[DFT (PBE)] Ni6ScC2S2 (Pm, no. 6): calculated band gap = 0.00 eV